Task: estimate the r²SCAN+rVV10 result for tetragonal AgGa5S8 (space group P-4, no. 81).
Answer: net spin moment 0.0 μ_B/atom